crystal; space group; case; method; remark; result
2H-WSe₂; -; substitutional copper on the tungsten site (CuW); DD-RSH-CAM; -; "(0/1-) charge transition level above the VBM 0.60 eV; (0/1-) charge transition level below the CBM 0.92 eV; (1-/2-) charge transition level above the VBM 1.10 eV; (1-/2-) charge transition level below the CBM 0.42 eV"
Sr₇GeN₆; Pbcn; germanium antisite on the nitrogen site (GeN), 8d site (0.04, 0.4, 0.36); HSE06; further charges may be stable; "(0/1-) charge transition level above the VBM 1.39 eV; (0/1-) charge transition level below the CBM 0.76 eV"
pyrochlore Y₂Ge₂O₇; -; yttrium self-interstitial (Yᵢ); r2SCAN with HSE06 band edges; further charges may be stable; "(3+/2+) charge transition level above the VBM 3.11 eV; (3+/2+) charge transition level below the CBM 2.08 eV; (2+/1+) charge transition level above the VBM 3.65 eV; (2+/1+) charge transition level below the CBM 1.54 eV; (1+/0) charge transition level above the VBM 5.17 eV; (1+/0) charge transition level below the CBM 0.02 eV"
8H-SiC; -; carbon self-interstitial (Cᵢ); r2SCAN with HSE06 band edges; -; "(2+/1+) charge transition level above the VBM 1.07 eV; (2+/1+) charge transition level below the CBM 1.59 eV"